DFT results

Within PBEsol+DMFT, CuSnF6 [P-1] (-4.5% uniaxial strain along [010]) is found to have a largest lasting moment of a d shell in the paramagnet of 0.970 μB and a largest instantaneous moment of a d shell of 0.987 μB.

Ta<sub>10</sub>VMo [No. 139] was studied in PBEsol+DMFT, where its largest lasting moment of a d shell in the paramagnet equals 0.650 μB, its largest instantaneous moment of a d shell equals 1.958 μB and its mass enhancement of the quasiparticles equals 1.112.

NbRu<sub>2</sub>In [No. 166] (lattice fixed to that of CrRu<sub>2</sub>In) was studied in PBEsol+DMFT, where its largest lasting moment of a d shell in the paramagnet equals 0.050 μB and its largest instantaneous moment of a d shell equals 1.647 μB.

LaMo<sub>2</sub>Si<sub>2</sub>C [No. 123] (uniaxially strained by +0.8% along [110]) was studied in PBEsol+DMFT, where its largest lasting moment of a d shell in the paramagnet equals 0.117 μB, its largest instantaneous moment of a d shell equals 1.724 μB and its mass enhancement of the quasiparticles equals 1.111.

Within PBEsol+DMFT, Rh3Si [P4/mmm] is found to have a largest lasting moment of a d shell in the paramagnet of 0.346 μB, a largest instantaneous moment of a d shell of 1.312 μB and a mass enhancement of the quasiparticles of 1.311.

VPd [No. 123] was studied in PBEsol+DMFT, where its largest lasting moment of a d shell in the paramagnet equals 0.586 μB, its largest instantaneous moment of a d shell equals 2.076 μB and its mass enhancement of the quasiparticles equals 1.525.

Within PBEsol+DMFT, CaMgRh2N2 [P4/mmm] is found to have a largest lasting moment of a d shell in the paramagnet of 0.092 μB, a largest instantaneous moment of a d shell of 1.243 μB and a mass enhancement of the quasiparticles of 1.125.

Sr<sub>2</sub>CuZnO<sub>4</sub> [No. 123] (+2% biaxial strain parallel to (001)) was studied in PBEsol+DMFT, where its largest lasting moment of a d shell in the paramagnet equals 0.721 μB and its largest instantaneous moment of a d shell equals 0.909 μB.